DFT results

HSE06 on r2SCAN+rVV10 geometries gives anatase-phase TiO<sub>2</sub> in which 1 Sr and 2 Ta replace Ti atoms in a cell of 16 formula units (most stable of the configurations tested, unstressed) (remark: the same calculation in r2SCAN+rVV10 missed its lab check; the rutile cell can't hold a distortion that may lower it; these methods wrongly put other TiO2 phases below rutile) an energy relative to the rutile phase of -106.8 meV per formula unit.

HSE06 on r2SCAN+rVV10 geometries gives an α-PbO<sub>2</sub>-type (TiO<sub>2</sub>)_16 cell with Ga occupying 1 and Sb occupying 1 of the Ti positions (most stable of the configurations tested, unstressed) (remark: the same calculation in r2SCAN+rVV10 missed its lab check; these methods wrongly put other TiO2 phases below rutile; the α-PbO2-type cell's phonons weren't tested) an energy relative to the rutile phase of 4.5 meV per formula unit.

HSE06 on r2SCAN+rVV10 geometries predicts that α-PbO2-type TiO2 with 2 Sc for Ti and 1 Mo for Ti in 16 formula units (lowest arrangement found, stress-free) (remark: the same calculation in r2SCAN+rVV10 missed its lab check; the rutile cell can't hold a distortion that may lower it; these methods wrongly put other TiO2 phases below rutile; the α-PbO2-type cell's phonons weren't tested) has an energy relative to the rutile phase of -25.2 meV per formula unit.